Relaxed structures from a DFT study of InMe3 adsorbed on bare Ru(10-10)

They can include metastable forms and reference structures, such as a clean host or a free molecule. Learned potentials proposed many of the starting structures, and made any amorphous part.

A slab (C3H9InRu64), relaxed in r2SCAN+rVV10 with the first 32 atoms held:
77
Lattice="10.788 0 0 -5.394 8.5036 0 0 0 29" pbc="T T F"
Ru 0 1.063 5
Ru 2.697 1.063 5
Ru 5.394 1.063 5
Ru 8.091 1.063 5
Ru -2.697 5.315 5
Ru 0 5.315 5
Ru 2.697 5.315 5
Ru 5.394 5.315 5
Ru -1.349 3.189 5.779
Ru 1.349 3.189 5.779
Ru 4.045 3.189 5.779
Ru 6.743 3.189 5.779
Ru -4.045 7.441 5.779
Ru -1.349 7.441 5.779
Ru 1.349 7.441 5.779
Ru 4.045 7.441 5.779
Ru 1.349 1.063 7.336
Ru 4.045 1.063 7.336
Ru 6.743 1.063 7.336
Ru 9.44 1.063 7.336
Ru -1.349 5.315 7.336
Ru 1.349 5.315 7.336
Ru 4.045 5.315 7.336
Ru 6.743 5.315 7.336
Ru 0 3.189 8.114
Ru 2.697 3.189 8.114
Ru 5.394 3.189 8.114
Ru 8.091 3.189 8.114
Ru -2.697 7.441 8.114
Ru 0 7.441 8.114
Ru 2.697 7.441 8.114
Ru 5.394 7.441 8.114
Ru -0.014 1.063 9.695
Ru 2.695 1.063 9.716
Ru 5.388 1.063 9.71
Ru 8.081 1.063 9.704
Ru -2.703 5.327 9.706
Ru -0.01 5.306 9.7
Ru 2.691 5.303 9.706
Ru 5.384 5.324 9.7
Ru -1.369 3.186 10.422
Ru 4.025 7.444 10.422
Ru 1.331 3.192 10.487
Ru 4.049 3.197 10.481
Ru 6.729 3.189 10.478
Ru -4.063 7.438 10.487
Ru -1.345 7.433 10.481
Ru 1.335 7.441 10.478
Ru 1.359 1.063 11.994
Ru 4.047 1.063 12.018
Ru 6.72 1.063 12.009
Ru 9.495 1.063 11.99
Ru -1.322 5.279 12.011
Ru 1.349 5.334 12.005
Ru 6.743 5.296 12.005
Ru 4.072 5.351 12.011
Ru 2.674 3.195 12.708
Ru 5.412 3.191 12.697
Ru 8.077 3.234 12.698
Ru -2.72 7.435 12.708
Ru 0.018 7.439 12.697
Ru 2.683 7.396 12.698
Ru 0.062 3.181 12.788
Ru 5.456 7.449 12.788
In 8.115 1.063 14.428
C 1.207 3.183 14.579
C -4.186 7.447 14.579
H 2.346 3.208 14.665
H -3.048 7.421 14.665
H 0.927 2.281 15.128
H 0.892 4.084 15.111
H 6.285 6.546 15.111
H -4.466 8.349 15.128
C 8.275 1.065 16.578
H 8.867 0.208 16.896
H 8.751 1.989 16.904
H 7.276 0.996 17.008

A slab (C3H9InRu64), relaxed in r2SCAN+rVV10 with the first 32 atoms held:
77
Lattice="10.788 0 0 -5.394 8.5036 0 0 0 29" pbc="T T F"
Ru 0 1.063 5
Ru 2.697 1.063 5
Ru 5.394 1.063 5
Ru 8.091 1.063 5
Ru -2.697 5.315 5
Ru 0 5.315 5
Ru 2.697 5.315 5
Ru 5.394 5.315 5
Ru -1.349 3.189 5.779
Ru 1.349 3.189 5.779
Ru 4.045 3.189 5.779
Ru 6.743 3.189 5.779
Ru -4.045 7.441 5.779
Ru -1.349 7.441 5.779
Ru 1.349 7.441 5.779
Ru 4.045 7.441 5.779
Ru 1.349 1.063 7.336
Ru 4.045 1.063 7.336
Ru 6.743 1.063 7.336
Ru 9.44 1.063 7.336
Ru -1.349 5.315 7.336
Ru 1.349 5.315 7.336
Ru 4.045 5.315 7.336
Ru 6.743 5.315 7.336
Ru 0 3.189 8.114
Ru 2.697 3.189 8.114
Ru 5.394 3.189 8.114
Ru 8.091 3.189 8.114
Ru -2.697 7.441 8.114
Ru 0 7.441 8.114
Ru 2.697 7.441 8.114
Ru 5.394 7.441 8.114
Ru 0 1.063 9.715
Ru 2.701 1.052 9.702
Ru 5.394 1.063 9.704
Ru 8.087 1.074 9.703
Ru -2.697 5.315 9.695
Ru 0.003 5.303 9.706
Ru 2.697 5.315 9.705
Ru 5.391 5.327 9.706
Ru 6.726 3.191 10.416
Ru -1.332 7.439 10.416
Ru -1.362 3.197 10.494
Ru 1.355 3.191 10.473
Ru 4.037 3.184 10.481
Ru -4.032 7.433 10.494
Ru 1.357 7.446 10.481
Ru 4.039 7.439 10.473
Ru 4.003 1.026 11.999
Ru 9.445 1.037 12.008
Ru 1.343 1.09 12.009
Ru 6.784 1.101 12
Ru 1.356 5.312 12.013
Ru 4.038 5.318 12.013
Ru 6.762 5.256 12.002
Ru -1.368 5.375 12.002
Ru -0.028 3.198 12.707
Ru 2.723 3.18 12.698
Ru 5.373 3.231 12.697
Ru 0.021 7.399 12.697
Ru 2.671 7.45 12.698
Ru 5.422 7.432 12.707
Ru 8.158 3.195 12.785
Ru -2.764 7.435 12.786
In 5.391 1.062 14.428
C -1.483 3.216 14.573
C -3.912 7.414 14.573
H -0.342 3.225 14.659
H 5.736 7.406 14.658
H 9.016 2.313 15.119
H -1.784 4.12 15.107
H -3.612 6.508 15.107
H -3.621 8.315 15.119
C 5.377 1.069 16.585
H 4.427 1.476 16.93
H 6.191 1.697 16.944
H 5.502 0.053 16.956

A slab (C3H9InRu64), relaxed in r2SCAN+rVV10 with the first 32 atoms held:
77
Lattice="10.788 0 0 -5.394 8.5036 0 0 0 29" pbc="T T F"
Ru 0 1.063 5
Ru 2.697 1.063 5
Ru 5.394 1.063 5
Ru 8.091 1.063 5
Ru -2.697 5.315 5
Ru 0 5.315 5
Ru 2.697 5.315 5
Ru 5.394 5.315 5
Ru -1.349 3.189 5.779
Ru 1.349 3.189 5.779
Ru 4.045 3.189 5.779
Ru 6.743 3.189 5.779
Ru -4.045 7.441 5.779
Ru -1.349 7.441 5.779
Ru 1.349 7.441 5.779
Ru 4.045 7.441 5.779
Ru 1.349 1.063 7.336
Ru 4.045 1.063 7.336
Ru 6.743 1.063 7.336
Ru 9.44 1.063 7.336
Ru -1.349 5.315 7.336
Ru 1.349 5.315 7.336
Ru 4.045 5.315 7.336
Ru 6.743 5.315 7.336
Ru 0 3.189 8.114
Ru 2.697 3.189 8.114
Ru 5.394 3.189 8.114
Ru 8.091 3.189 8.114
Ru -2.697 7.441 8.114
Ru 0 7.441 8.114
Ru 2.697 7.441 8.114
Ru 5.394 7.441 8.114
Ru 0 1.063 9.715
Ru 2.701 1.052 9.703
Ru 5.394 1.063 9.704
Ru 8.087 1.074 9.703
Ru -2.697 5.315 9.695
Ru 0.003 5.302 9.706
Ru 2.697 5.315 9.705
Ru 5.391 5.327 9.706
Ru 6.726 3.191 10.416
Ru -1.332 7.438 10.416
Ru -1.362 3.197 10.494
Ru 1.355 3.191 10.473
Ru 4.037 3.184 10.482
Ru -4.032 7.433 10.494
Ru 1.357 7.446 10.481
Ru 4.039 7.439 10.473
Ru 4.003 1.026 12
Ru 9.445 1.036 12.008
Ru 1.343 1.09 12.008
Ru 6.785 1.101 12
Ru 1.356 5.312 12.013
Ru 4.038 5.318 12.013
Ru 6.762 5.255 12.002
Ru -1.368 5.374 12.002
Ru -0.028 3.198 12.707
Ru 2.722 3.18 12.698
Ru 5.373 3.231 12.698
Ru 0.022 7.399 12.697
Ru 2.671 7.45 12.698
Ru 5.422 7.432 12.708
Ru 8.158 3.195 12.786
Ru -2.764 7.435 12.786
In 5.394 1.063 14.428
C -1.482 3.215 14.573
C -3.911 7.413 14.574
H -0.342 3.227 14.658
H 5.736 7.407 14.659
H 9.018 2.312 15.118
H -1.784 4.119 15.108
H -3.613 6.507 15.107
H -3.62 8.314 15.12
C 5.398 1.064 16.586
H 6.418 1.228 16.932
H 4.758 1.867 16.948
H 5.038 0.104 16.951

A slab (C3H9InRu64), relaxed in r2SCAN+rVV10 with the first 32 atoms held:
77
Lattice="10.788 0 0 -5.394 8.5036 0 0 0 29" pbc="T T F"
Ru 0 1.063 5
Ru 2.697 1.063 5
Ru 5.394 1.063 5
Ru 8.091 1.063 5
Ru -2.697 5.315 5
Ru 0 5.315 5
Ru 2.697 5.315 5
Ru 5.394 5.315 5
Ru -1.349 3.189 5.779
Ru 1.349 3.189 5.779
Ru 4.045 3.189 5.779
Ru 6.743 3.189 5.779
Ru -4.045 7.441 5.779
Ru -1.349 7.441 5.779
Ru 1.349 7.441 5.779
Ru 4.045 7.441 5.779
Ru 1.349 1.063 7.336
Ru 4.045 1.063 7.336
Ru 6.743 1.063 7.336
Ru 9.44 1.063 7.336
Ru -1.349 5.315 7.336
Ru 1.349 5.315 7.336
Ru 4.045 5.315 7.336
Ru 6.743 5.315 7.336
Ru 0 3.189 8.114
Ru 2.697 3.189 8.114
Ru 5.394 3.189 8.114
Ru 8.091 3.189 8.114
Ru -2.697 7.441 8.114
Ru 0 7.441 8.114
Ru 2.697 7.441 8.114
Ru 5.394 7.441 8.114
Ru 0 1.056 9.707
Ru 2.697 1.054 9.702
Ru 5.394 1.054 9.702
Ru 8.091 1.056 9.707
Ru -2.701 5.316 9.693
Ru 0.004 5.316 9.693
Ru 2.695 5.324 9.721
Ru 5.396 5.324 9.721
Ru -1.348 7.448 10.38
Ru -1.348 3.203 10.483
Ru 1.362 3.19 10.453
Ru 4.046 3.175 10.475
Ru 6.729 3.19 10.453
Ru -4.035 7.443 10.501
Ru 1.339 7.443 10.501
Ru 4.046 7.449 10.487
Ru -1.349 5.414 11.942
Ru 4.046 0.976 12.026
Ru 1.353 1.091 12.006
Ru 6.738 1.092 12.006
Ru 9.44 1.072 12.016
Ru 1.352 5.291 12.016
Ru 4.046 5.32 12.019
Ru 6.739 5.291 12.016
Ru -0.011 3.153 12.699
Ru 2.713 3.183 12.674
Ru 5.378 3.183 12.674
Ru 8.102 3.154 12.699
Ru 2.668 7.44 12.714
Ru 5.423 7.44 12.714
Ru -2.774 7.44 12.815
Ru 0.077 7.44 12.815
In -1.346 4.851 14.517
C -3.939 7.512 14.595
C 1.242 7.513 14.595
H 2.383 7.609 14.645
H 5.708 7.607 14.646
H -3.602 8.419 15.106
H 0.906 8.42 15.106
H -3.735 6.625 15.197
H 1.039 6.626 15.197
C -1.344 5.451 16.585
H -1.347 6.539 16.641
H -2.23 5.056 17.081
H -0.454 5.06 17.076

A slab (C3H9InRu64), relaxed in rev-vdW-DF2 with the first 32 atoms held:
77
Lattice="10.8452 0 0 -5.4226 8.5487 0 0 0 29.1537" pbc="T T F"
Ru 0 1.069 5.027
Ru 2.711 1.069 5.027
Ru 5.423 1.069 5.027
Ru 8.134 1.069 5.027
Ru -2.711 5.343 5.027
Ru 0 5.343 5.027
Ru 2.711 5.343 5.027
Ru 5.423 5.343 5.027
Ru -1.356 3.206 5.81
Ru 1.356 3.206 5.81
Ru 4.066 3.206 5.81
Ru 6.779 3.206 5.81
Ru -4.066 7.48 5.81
Ru -1.356 7.48 5.81
Ru 1.356 7.48 5.81
Ru 4.066 7.48 5.81
Ru 1.356 1.069 7.375
Ru 4.066 1.069 7.375
Ru 6.779 1.069 7.375
Ru 9.49 1.069 7.375
Ru -1.356 5.343 7.375
Ru 1.356 5.343 7.375
Ru 4.066 5.343 7.375
Ru 6.779 5.343 7.375
Ru 0 3.206 8.157
Ru 2.711 3.206 8.157
Ru 5.423 3.206 8.157
Ru 8.134 3.206 8.157
Ru -2.711 7.48 8.157
Ru 0 7.48 8.157
Ru 2.711 7.48 8.157
Ru 5.423 7.48 8.157
Ru 2.715 1.059 9.75
Ru -2.711 5.343 9.742
Ru 0 1.069 9.761
Ru 5.423 1.069 9.752
Ru 8.13 1.078 9.75
Ru 0.003 5.332 9.753
Ru 2.711 5.343 9.752
Ru 5.42 5.355 9.753
Ru -1.369 3.213 10.545
Ru 1.361 3.208 10.524
Ru 4.059 3.202 10.532
Ru 6.763 3.208 10.471
Ru -4.054 7.474 10.545
Ru -1.341 7.479 10.471
Ru 1.364 7.484 10.532
Ru 4.062 7.479 10.525
Ru 4.027 1.033 12.061
Ru 9.494 1.042 12.068
Ru 1.351 1.096 12.068
Ru 6.818 1.104 12.062
Ru 1.363 5.339 12.072
Ru 4.06 5.347 12.072
Ru 6.796 5.286 12.06
Ru -1.373 5.4 12.061
Ru -0.029 3.214 12.772
Ru 2.736 3.199 12.763
Ru 5.403 3.246 12.76
Ru 8.2 3.212 12.845
Ru 0.019 7.441 12.76
Ru -2.778 7.474 12.845
Ru 2.687 7.488 12.763
Ru 5.451 7.472 12.772
In 5.42 1.07 14.509
C -1.489 3.233 14.642
C -3.932 7.456 14.642
H -0.342 3.247 14.734
H 5.766 7.44 14.735
H 9.063 2.325 15.189
H -1.798 4.145 15.175
H -3.621 6.545 15.176
H -3.641 8.366 15.188
C 5.407 1.057 16.682
H 6.194 0.381 17.038
H 4.427 0.697 17.021
H 5.581 2.074 17.052

A slab (C3H9InRu64), relaxed in vdW-DF2 with the first 32 atoms held:
77
Lattice="11.1785 0 0 -5.5893 8.8114 0 0 0 30.0498" pbc="T T F"
Ru 0 1.101 5.181
Ru 2.795 1.101 5.181
Ru 5.589 1.101 5.181
Ru 8.384 1.101 5.181
Ru -2.795 5.507 5.181
Ru 0 5.507 5.181
Ru 2.795 5.507 5.181
Ru 5.589 5.507 5.181
Ru -1.398 3.304 5.988
Ru 1.398 3.304 5.988
Ru 4.191 3.304 5.988
Ru 6.987 3.304 5.988
Ru -4.191 7.71 5.988
Ru -1.398 7.71 5.988
Ru 1.398 7.71 5.988
Ru 4.191 7.71 5.988
Ru 1.398 1.101 7.602
Ru 4.191 1.101 7.602
Ru 6.987 1.101 7.602
Ru 9.782 1.101 7.602
Ru -1.398 5.507 7.602
Ru 1.398 5.507 7.602
Ru 4.191 5.507 7.602
Ru 6.987 5.507 7.602
Ru 0 3.304 8.408
Ru 2.795 3.304 8.408
Ru 5.589 3.304 8.408
Ru 8.384 3.304 8.408
Ru -2.795 7.71 8.408
Ru 0 7.71 8.408
Ru 2.795 7.71 8.408
Ru 5.589 7.71 8.408
Ru -2.795 5.507 10.04
Ru 0 1.102 10.066
Ru 2.8 1.093 10.05
Ru 5.589 1.102 10.055
Ru 8.379 1.11 10.051
Ru 0.003 5.497 10.055
Ru 2.795 5.507 10.053
Ru 5.587 5.518 10.055
Ru 6.972 3.305 10.782
Ru -1.382 7.709 10.782
Ru -1.415 3.314 10.872
Ru 1.399 3.307 10.859
Ru 4.185 3.297 10.854
Ru -4.174 7.7 10.873
Ru 1.404 7.718 10.854
Ru 4.191 7.708 10.858
Ru 1.396 1.123 12.447
Ru 4.14 1.055 12.443
Ru 7.038 1.148 12.444
Ru 9.783 1.08 12.447
Ru 7.006 5.436 12.437
Ru -1.417 5.579 12.437
Ru 1.409 5.51 12.452
Ru 4.18 5.504 12.452
Ru -0.017 3.314 13.148
Ru 5.606 7.7 13.148
Ru 2.822 3.296 13.151
Ru 5.57 3.345 13.157
Ru 0.019 7.67 13.156
Ru 2.767 7.718 13.151
Ru 8.459 3.318 13.258
Ru -2.869 7.697 13.259
In 5.584 1.104 14.963
C -1.669 3.352 15.165
H -0.552 3.369 15.248
H 6.141 7.645 15.247
C -3.92 7.662 15.165
H 9.188 2.452 15.693
H -2.015 4.257 15.669
H -3.574 6.756 15.669
H -3.598 8.561 15.694
C 5.581 1.087 17.197
H 6.006 0.144 17.537
H 4.551 1.185 17.535
H 6.176 1.927 17.55
